Computed values

An In atom (bonded to 6 O; 3.94 Å from the defect) at an O vacancy (charge 0; the missing O was bonded to 3 In; nearest metals In at 1.8 Å, In at 1.9 Å, In at 2.3 Å, Ga at 3.2 Å and Zn at 3.6 Å) in low-density amorphous structure of InGaZnO4 at 4.75 grams per cubic centimetre was studied in r2SCAN (remark: such values missed their lab check, which had only other elements; a learned potential made the glass), where its ¹¹⁵In quadrupolar coupling constant C_Q equals 247 MHz and its asymmetry parameter of the nuclear quadrupole interaction equals 0.88.